RPBE//rev-vdW-DF2 gives the H-transfer step from adsorbed H2O to the Ru(10-15) surface, H2O* → OH* + H* (remark: not checked against measurements) a reaction energy (each species adsorbed separately) of -0.77 eV.